YAlSi in P-62m by optB88-vdW (remark: doubtful: it includes the strain energy of another functional's geometry) -> E_f -0.58 eV/atom